Calculated properties

r2SCAN with spin–orbit coupling gives holes in La3BiO7 (Cmcm) a S (600 K, doping 1e+18 cm⁻³) of 727 uV/K, a S (600 K, doping 1e+19 cm⁻³) of 528 uV/K, a S (600 K, doping 1e+20 cm⁻³) of 332 uV/K and a S (600 K, doping 1e+21 cm⁻³) of 146 uV/K.

HSE06 with spin–orbit coupling gives holes in InPSeS3 (P1) a S (600 K, doping 1e+18 cm⁻³) of 603 uV/K, a S (600 K, doping 1e+19 cm⁻³) of 407 uV/K, a S (600 K, doping 1e+20 cm⁻³) of 229 uV/K and a S (600 K, doping 1e+21 cm⁻³) of 121 uV/K.

r2SCAN with spin–orbit coupling predicts that holes in NbVO5 (P4/nmm) has a S (600 K, doping 1e+18 cm⁻³) of 813 uV/K, a S (600 K, doping 1e+19 cm⁻³) of 614 uV/K, a S (600 K, doping 1e+20 cm⁻³) of 416 uV/K and a S (600 K, doping 1e+21 cm⁻³) of 222 uV/K.

HSE06 with spin–orbit coupling predicts that holes in BiInWO6 (P-31c) has a S (600 K, doping 1e+18 cm⁻³) of 496 uV/K, a S (600 K, doping 1e+19 cm⁻³) of 301 uV/K, a S (600 K, doping 1e+20 cm⁻³) of 130 uV/K and a S (600 K, doping 1e+21 cm⁻³) of 60 uV/K.

HSE06 with spin–orbit coupling gives conduction-band electrons in Au2O(SeO3)2 (Pba2) a S (600 K, doping 1e+18 cm⁻³) of -602 uV/K, a S (600 K, doping 1e+19 cm⁻³) of -405 uV/K, a S (600 K, doping 1e+20 cm⁻³) of -217 uV/K and a S (600 K, doping 1e+21 cm⁻³) of -80 uV/K.

HSE06 with spin–orbit coupling predicts that conduction-band electrons in eta-Ta2N3 has a S (600 K, doping 1e+18 cm⁻³) of 11 uV/K, a S (600 K, doping 1e+19 cm⁻³) of 11 uV/K, a S (600 K, doping 1e+20 cm⁻³) of 12 uV/K and a S (600 K, doping 1e+21 cm⁻³) of 14 uV/K.

r2SCAN with spin–orbit coupling predicts that holes in K2ThF6 (P-62m) (remark: The holes are so heavy that they may hop rather than move in bands, which the calculation assumes) has a S (600 K, doping 1e+18 cm⁻³) of 849 uV/K, a S (600 K, doping 1e+19 cm⁻³) of 651 uV/K, a S (600 K, doping 1e+20 cm⁻³) of 453 uV/K and a S (600 K, doping 1e+21 cm⁻³) of 256 uV/K.

r2SCAN with spin–orbit coupling predicts that electrons in Nd2O2Se (P-3m1) has a S (600 K, doping 1e+18 cm⁻³) of -583 uV/K, a S (600 K, doping 1e+19 cm⁻³) of -386 uV/K, a S (600 K, doping 1e+20 cm⁻³) of -198 uV/K and a S (600 K, doping 1e+21 cm⁻³) of -63 uV/K.

r2SCAN with spin–orbit coupling predicts that conduction-band electrons in CaAg2PdF6 (C2/m) (remark: The undoped crystal's own electrons and holes change the coefficient by 10 μV/K or more up to 10¹⁸ per cm³ at 900 K, and the second set's often at heavier doping and lower temperature too. Those values hang on the gap, and on giving electrons and holes the same relaxation time. r2SCAN usually makes a gap too narrow. HSE06 gives these bands a gap of 3.35 eV; The electrons are so heavy that they may hop rather than move in bands, which the calculation assumes) has a S (600 K, doping 1e+18 cm⁻³) of -830 uV/K, a S (600 K, doping 1e+19 cm⁻³) of -631 uV/K, a S (600 K, doping 1e+20 cm⁻³) of -432 uV/K and a S (600 K, doping 1e+21 cm⁻³) of -229 uV/K.

r2SCAN with spin–orbit coupling gives conduction-band electrons in YSc3S6 (P2_1/m) (remark: The undoped crystal's own electrons and holes change the coefficient by 10 μV/K or more up to 10¹⁸ per cm³ at 900 K, and the second set's often at heavier doping and lower temperature too. Those values hang on the gap, and on giving electrons and holes the same relaxation time. r2SCAN usually makes a gap too narrow. HSE06 gives these bands a gap of 1.55 eV) a S (600 K, doping 1e+18 cm⁻³) of -578 uV/K, a S (600 K, doping 1e+19 cm⁻³) of -380 uV/K, a S (600 K, doping 1e+20 cm⁻³) of -189 uV/K and a S (600 K, doping 1e+21 cm⁻³) of -41 uV/K.

HSE06 with spin–orbit coupling gives holes in Cu2ZnSiTe2Se2 (Fmm2) a S (600 K, doping 1e+18 cm⁻³) of 549 uV/K, a S (600 K, doping 1e+19 cm⁻³) of 357 uV/K, a S (600 K, doping 1e+20 cm⁻³) of 197 uV/K and a S (600 K, doping 1e+21 cm⁻³) of 96 uV/K.

HSE06 with spin–orbit coupling predicts that electrons in Tl2Hg2PdCl8 (C2/m) has a S (600 K, doping 1e+18 cm⁻³) of -726 uV/K, a S (600 K, doping 1e+19 cm⁻³) of -528 uV/K, a S (600 K, doping 1e+20 cm⁻³) of -328 uV/K and a S (600 K, doping 1e+21 cm⁻³) of -119 uV/K.

r2SCAN with spin–orbit coupling predicts that conduction-band electrons in Al3O3N (Pnma) has a S (600 K, doping 1e+18 cm⁻³) of -459 uV/K, a S (600 K, doping 1e+19 cm⁻³) of -265 uV/K and a S (600 K, doping 1e+20 cm⁻³) of -101 uV/K.

r2SCAN with spin–orbit coupling predicts that electrons in Cu2CdGeTe4 (I-42m) (remark: The undoped crystal's own electrons and holes change the coefficient by 10 μV/K or more up to 10¹⁹ per cm³ at 300 K, up to 10¹⁹ at 600 K and up to 10²⁰ at 900 K, and the second set's often at heavier doping and lower temperature too. Those values hang on the gap, and on giving electrons and holes the same relaxation time. r2SCAN usually makes a gap too narrow. HSE06 gives these bands a gap of 0.48 eV) has a S (600 K, doping 1e+18 cm⁻³) of -46 uV/K, a S (600 K, doping 1e+19 cm⁻³) of -80 uV/K, a S (600 K, doping 1e+20 cm⁻³) of -104 uV/K and a S (600 K, doping 1e+21 cm⁻³) of -39 uV/K.

HSE06 with spin–orbit coupling predicts that conduction-band electrons in Cs2SiSe4 (C2/m) has a S (600 K, doping 1e+18 cm⁻³) of -656 uV/K, a S (600 K, doping 1e+19 cm⁻³) of -457 uV/K, a S (600 K, doping 1e+20 cm⁻³) of -260 uV/K and a S (600 K, doping 1e+21 cm⁻³) of -71 uV/K.

r2SCAN with spin–orbit coupling predicts that holes in Ag2SnTe3 (Cmc21) (remark: The undoped crystal's own electrons and holes change the coefficient by 10 μV/K or more up to 10¹⁸ per cm³ at 300 K, up to 10¹⁹ at 600 K and up to 10²⁰ at 900 K, and the second set's often at heavier doping and lower temperature too. Those values, of which some even have their sign reversed, hang on the gap, and on giving electrons and holes the same relaxation time. r2SCAN usually makes a gap too narrow. HSE06 gives these bands a gap of 0.38 eV) has a S (600 K, doping 1e+18 cm⁻³) of -79 uV/K, a S (600 K, doping 1e+19 cm⁻³) of 114 uV/K, a S (600 K, doping 1e+20 cm⁻³) of 177 uV/K and a S (600 K, doping 1e+21 cm⁻³) of 68 uV/K.

r2SCAN with spin–orbit coupling gives holes in Zn3BeSe4 (I-42m) a S (600 K, doping 1e+18 cm⁻³) of 609 uV/K, a S (600 K, doping 1e+19 cm⁻³) of 412 uV/K, a S (600 K, doping 1e+20 cm⁻³) of 225 uV/K and a S (600 K, doping 1e+21 cm⁻³) of 92 uV/K.

r2SCAN with spin–orbit coupling gives conduction-band electrons in HgZnSe2 (Pmn2_1) (remark: The undoped crystal's own electrons and holes change the coefficient by 10 μV/K or more up to 10¹⁸ per cm³ at 600 K and up to 10¹⁸ at 900 K, and the second set's often at heavier doping and lower temperature too. Those values hang on the gap, and on giving electrons and holes the same relaxation time. r2SCAN usually makes a gap too narrow. HSE06 gives these bands a gap of 0.82 eV) a S (600 K, doping 1e+18 cm⁻³) of -210 uV/K and a S (600 K, doping 1e+19 cm⁻³) of -91 uV/K.

HSE06 with spin–orbit coupling gives holes in Ag6MgF8 (R-3) (remark: The holes are so heavy that they may hop rather than move in bands, which the calculation assumes) a S (600 K, doping 1e+18 cm⁻³) of 890 uV/K, a S (600 K, doping 1e+19 cm⁻³) of 692 uV/K, a S (600 K, doping 1e+20 cm⁻³) of 493 uV/K and a S (600 K, doping 1e+21 cm⁻³) of 294 uV/K.

HSE06 with spin–orbit coupling predicts that conduction-band electrons in CeTi2O6 (C2/c) (remark: The electrons are so heavy that they may hop rather than move in bands, which the calculation assumes) has a S (600 K, doping 1e+18 cm⁻³) of -943 uV/K, a S (600 K, doping 1e+19 cm⁻³) of -745 uV/K, a S (600 K, doping 1e+20 cm⁻³) of -547 uV/K and a S (600 K, doping 1e+21 cm⁻³) of -348 uV/K.

HSE06 with spin–orbit coupling gives electrons in PdAl (P213) a S (600 K, doping 1e+18 cm⁻³) of 26 uV/K, a S (600 K, doping 1e+19 cm⁻³) of 26 uV/K, a S (600 K, doping 1e+20 cm⁻³) of 25 uV/K and a S (600 K, doping 1e+21 cm⁻³) of 22 uV/K.

HSE06 with spin–orbit coupling gives conduction-band electrons in AgPSe3 (C2/m) a S (600 K, doping 1e+18 cm⁻³) of -672 uV/K, a S (600 K, doping 1e+19 cm⁻³) of -474 uV/K, a S (600 K, doping 1e+20 cm⁻³) of -285 uV/K and a S (600 K, doping 1e+21 cm⁻³) of -122 uV/K.

HSE06 with spin–orbit coupling gives conduction-band electrons in hexagonal CaH2 a S (600 K, doping 1e+18 cm⁻³) of -610 uV/K, a S (600 K, doping 1e+19 cm⁻³) of -413 uV/K, a S (600 K, doping 1e+20 cm⁻³) of -222 uV/K and a S (600 K, doping 1e+21 cm⁻³) of -74 uV/K.

r2SCAN with spin–orbit coupling predicts that electrons in Ta2NiRuSn2 (I-42d) (remark: The undoped crystal's own electrons and holes change the coefficient by 10 μV/K or more up to 10¹⁹ per cm³ at 600 K and up to 10¹⁹ at 900 K, and the second set's often at heavier doping and lower temperature too. Those values hang on the gap, and on giving electrons and holes the same relaxation time. HSE06 gives these bands a gap of 0.64 eV) has a S (600 K, doping 1e+18 cm⁻³) of -230 uV/K, a S (600 K, doping 1e+19 cm⁻³) of -396 uV/K, a S (600 K, doping 1e+20 cm⁻³) of -221 uV/K and a S (600 K, doping 1e+21 cm⁻³) of -76 uV/K.